[r2SCAN] vanadium(III) nitride in P-6m2, diffusion of interstitial Re: net atomic charge of Re from Bader analysis, lowest-energy state = 1.33 e, magnetic moment of Re in the lowest-energy state = 0 Bohr magnetons, relaxation volume in the lowest-energy state = 21.8 Å^3, shortest Re-N distance in the lowest-energy state = 2.04 Å
[HSE06] interstitial O atom close to the interface of a-Al2O3 with bixbyite-type In2O3(001), interface 2, 2.7 Å into a-Al2O3, bonds to 1 Al + 1 In + 1 O (q = +2) and to 2 Al + 2 In (q = -2) (remark: one site in one model; shallow levels aren't counted; its depth differs with its charge): net charge of the most stable defect state at E_F − E_V = 0 in bixbyite In2O3 = 2 e, lowest-energy charge state when the Fermi level lies at the conduction band edge of bixbyite In2O3 = 0.00 e
[PBEsol on r2SCAN geometries] InGaAs2, In recoil, CuAu-ordered zinc blende, PKA bonded to 4 As, 144-atom supercell, 0 K, recoil along [1 0.68 -0.52], 62° from the nearest bond direction, impact parameter 1.3 Å to the As atom 4.7 Å ahead, single trajectory at E_PKA = 10.9 eV (remark: not checked against measurements): maximum potential energy along the trajectory relative to the perfect crystal = 7.39 eV
[PBEsol on HSE06 geometries] α-quartz SiO2 in P3221, Al on Si's site next to Ga on Si's site, charge -1, spin 1/2, about C1 symmetry, nucleus: Si with 4 O at 1.58 to 1.62 Å, 3.4 Å from the atom with the most spin: spin density integrated over the atom's Voronoi cell = 0.000 electrons
[PBEsol] 2×1-reconstructed (100) face of silicon with one hydrogen atom chemisorbed on every dimer atom, band of the bend of CH bonded to two C and Hf (mixed with the C-C stretch of CH bonded to two C and Hf; the 3rd highest in wavenumber of 6 such; 6 modes per cell) at the reacting site after the step Si-H* + Hf(MeCp)2Me(OMe) → Si-Hf(MeCp)2(OMe)* + CH4, supercell cross-section 1.2 nm² (remark: not checked against measurements; the product may have lower forms; rough, from few k-points): per-cell infrared absorption intensity summed over x and y in the surface plane = 32 km/mol
[rev-vdW-DF2] Al(C2H5)(CH3)* on Al-terminated D0₂₃ (tI16) ZrAl3(110) (remark: some starts fell apart, so it may be short-lived): nearest-neighbour Al_ads–Zr_surf distance = 2.98 Å, nearest-neighbor distance from adsorbate Al to surface Al = 3.02 Å, maximum Al–C bond distance in the adsorbate = 2.01 Å, length of the C–C bond in the adsorbed state = 1.54 Å
[LAK on r2SCAN geometries] amorphous In-Ga oxide (In:Ga = 1:1), O atom (bonded to 1 In and 2 Ga; 2.97 Å from the defect) at an O vacancy (charge 0; the missing O was bonded to 3 Ga; nearest metals Ga at 1.5 Å, Ga at 1.6 Å, Ga at 2.4 Å, In at 3.4 Å and Ga at 3.4 Å) (remark: such values missed their lab check; a learned potential made the glass): ¹⁷O quadrupolar coupling constant C_Q = 5.01 MHz
[rev-vdW-DF2] adsorbate-free Mo(110) surface, ordered monolayer of the sulfonic acid C6H6O3S (R-SO3H → RSO3* + ½ H2, R = phenyl), 3.58 × 10¹⁴ molecules/cm², 1 per cell (remark: this kind of calculation missed its lab check; such tilts were far too large): tail-group tilt (from surface normal) = 1 °
[HISS + transition-state theory with a kT/h prefactor] an O vacancy near the interface of amorphous ZrO2 on amorphous Al2O3, 5.2 Å into the amorphous Al2O3 from interface 1, total charge +2, reaction: H in the O vacancy + H on a nearby anion → the vacancy + H2 (remark: one path at one site in one model; the vacancy has moved by the end; the end differs between HSE06 and r2SCAN; not checked against measurements): base-10 logarithm of the reverse rate constant (s⁻¹) including zero-point energy at 125 °C = -25.9, base-10 logarithm of the reverse rate constant (s⁻¹) including zero-point energy at 400 °C = -9.8
[r2SCAN+rVV10] substrate-free Hf0.5Zr0.5O2 film 8 cation layers thick, cut parallel to the (001) plane of the tetragonal P42/nmc crystal, orientation given in the axes of a 3.6 × 3.6 × 5.2 Å cell, Hf planes alternating with Zr planes, 2 H2O per surface, in-plane cell area 26 Å² (remark: not checked against measurements; it may have no barrier to the lower form; sensitive to the arrangement of H; only metastable): cation Bader charge averaged over cation layer 7 (layer 1 at the face with the higher vacuum level) = 2.68 e, cation Bader charge averaged over cation layer 8 (layer 1 at the face with the higher vacuum level) = 2.67 e
[RPBE//r2SCAN+rVV10] bare amorphous Al2O3 surface, ligand transfer O* + COCl2 → O-COCl* + Cl*, which hands Cl to a top Al atom (originally bonded to 3 O), 1.11 nm^2 surface supercell (remark: not checked against measurements; a higher saddle may lie on the way; one patch of a glass that a learned potential made; the ligand ends on another atom; the saddle covers only a later part of the step): ΔE‡ relative to the adsorbed state = 0.64 eV, E_TS − E_separated reactants = 0.15 eV
[DD-r2SCAN] cubic yttrium sesquioxide, point defect Cu_{Y}, 6-fold O-coordinated Y site, mean distance 2.28 Å, total magnetic moment 2 μB for q = 0 and 1 μB for q = -1, metastable configuration for q = -1 (remark: the host also self-traps holes; from an extrapolated curve; such barriers missed their lab check, and real ones can be far lower): hole capture barrier E_b (classical, CCD, initial charge state q = -1) = 0.29 eV
[rev-vdW-DF2] solid Fe(hfac)2(thf)2, Pna2_1 molecular solid, Z = 8 (remark: this method missed its lab check on differences between like compounds; this functional's sublimation energies depend on the pseudopotentials): electronic energy change on sublimation (no vibrational terms) = 145.0 kJ mol⁻¹, sublimation enthalpy at 298 K from the static energy with a −2RT correction = 140.1 kJ mol⁻¹, intermolecular cohesive energy (molecules fixed in their crystal conformation) = 154.0 kJ mol⁻¹, intramolecular energy change on going from the crystal conformation to the relaxed gas-phase conformation = -8.9 kJ mol⁻¹
[r2SCAN+rVV10] Zr adatom on freestanding 1H-MoS2 (monolayer) with one Mo atom substituted by Re, at the site where it adsorbs (remark: this method missed its lab check): vertical distance from the sheet midplane = 2.48 Å
[HSE06] 4H-SiC in P63mc, Be on Si's site next to Sc on Si's site, in its lowest form at each charge (remark: it may have changed its form; not checked against measurements): change in defect formation energy at +2% biaxial strain in the (001) plane for charge state -1, with the Fermi level at the VBM = -228 meV
[LAK with a full core hole on r2SCAN geometries] amorphous Ga-Zn oxide (Ga:Zn = 5:1), O atom (neighbours Ga at 1.80 Å (which has 4 O), Ga at 1.84 Å (3 O); 2.34 Å from the defect) at an O vacancy (charge 0; the missing O was bonded to 3 Ga; nearest metals Ga at 1.2 Å, Ga at 1.7 Å, Ga at 2.6 Å, Ga at 3.1 Å and Ga at 3.1 Å), 1 eV broadening, energy scale calibrated to ZnO's measured peak (remark: such values missed their lab check; a learned potential made the glass; includes a lasting rearrangement of the glass): E_onset (O K-edge, σ = 0.25 Mb) = 531.44 eV, spectral centroid E_c of the oxygen K-edge absorption in the range 528 to 548 eV = 538.40 eV, O K-edge XAS peak position (1st of 4 peaks) = 532.7 eV, energy of the 2nd of 4 peaks in the O K-edge XANES = 537.0 eV, O K-edge XAS peak energy E_peak (3rd of 4) = 542.6 eV, X-ray absorption peak energy E_p (O K edge, 4th of 4 peaks) = 547.2 eV
[r2SCAN ΔSCF on r2SCAN+rVV10 geometries] hydroxylated monoclinic ZrO2(-111), with 4.5 bridging OH per nm², surface Zr atom (bonded to 6 O, and to O and C of the adsorbate; 1.3 Å below the adsorbate-free surface's top heavy atom) beside intact adsorbed CO2, coverage 0.75 per nm² (remark: its lab check passed, but had no case like this; a bond of the surface opens; less sure for a transition metal in a compound): E_B(Zr 3d5/2) − E_B(substrate Zr 3d5/2) = 0.40 eV, ΔBE_initial(Zr 3d5/2) vs. substrate peak = 0.27 eV, final-state contribution to the Zr 3d5/2 core-level shift relative to the substrate peak = 0.13 eV
[ωB97M-V//ωB97X-D3(BJ)] the gas-phase dissociative ionization e⁻ + MnEt(CO)4 → MnEt(CO)3 + CO⁺ + 2 e⁻ (remark: not checked against measurements): thermochemical threshold E_th(0 K) = 15.56 eV
[HSE06] rocksalt magnesium monoxide, Al_{Mg}-V_{Mg} associate, charge +1, spin 1, about C2v symmetry, nucleus: O with 5 Mg at 2.14 to 2.23 Å, with the most spin, mean of 2 alike: PAW-sphere p spin population of the atom = 0.635 electrons
[r2SCAN] w-aluminium nitride, B_{Al}-Ge_{Al} associate, charge +1, Cs symmetry, local vibrational mode: the highest of 2, mostly of atoms other than the defect's B, in a phonon gap (remark: its lab check passed, but had no case like this): harmonic wavenumber ν̃ = 608 cm-1
[RPBE//rev-vdW-DF2] SiHI2 adsorbed on the Si-terminated (10-12) face of NbSi2 after preadsorption of 7.8 CH3 species per nm², cell cross-section 1.53 nm^2 (remark: the same calculation in rev-vdW-DF2 missed its lab check on clean surfaces; the surface itself rearranges; the layer rearranges into a higher form than its reference, and a lower one may exist; an adsorbate has partly split; an adsorbed state may be short-lived; may include a further rebuilding of the surface): adsorption energy penalty vs. the clean surface (positive = weaker binding) = 1.60 eV
[PBEsol] rutile germanium(IV) oxide in P4_2/mnm, point defect Al_{i}, in the q = +3 charge state: shortest Al–O distance around Al (×2) = 1.77 Å, k_stretch(Al–O) for the 2 nearest O atoms = 15.1 eV/Å², aluminum–oxygen separation for the 3rd to 6th closest neighbouring oxygen atoms = 1.95 Å, Al–O stretching force constant for the 3rd to 6th nearest O atoms = 2.5 eV/Å²
[r2SCAN ΔSCF] cubic boron monoarsenide, As_{B}-H_{i} associate, charge +1, atom: As with 3 B at 2.04 to 2.06 Å and 1 As at 2.35 Å, bonded to the defect's own As (remark: such values missed their lab check; one k-point can split like atoms by about 0.3 eV): ΔBE(As 3d) vs. defect-free bulk = 0.80 eV, As 3d initial-state CLS vs. defect-free bulk = 0.92 eV, core-hole screening component of the arsenic 3d XPS chemical shift vs. the defect-free crystal = -0.12 eV
[rev-vdW-DF2] Al(C2H5)3 adsorbed on Al/Ir-terminated IrAl(110) precovered with 2.9 PF3 per nm², 1.02 nm² cell (remark: this method missed its lab check on clean surfaces; a bond is so stretched that an adsorbate may be little more than its pieces; an adsorbed state may be short-lived; it may split as it lands): E_ad (negative = bound) = -1.32 eV, adsorption energy penalty vs. the clean surface (positive = weaker binding) = 0.74 eV